According to DFT (r2SCAN), GaAlTa₆P in P6̄ (in the unit cell of Zr₆AlGaP) has a calculated VBM–CBM gap of 0.00 eV. At the PBEsol+D3(BJ) level, SnAl₄SiTe₂ in I4̄ (in the unit cell of Al₄SnSiSe₂) shows a calculated VBM–CBM gap of 0.63 eV.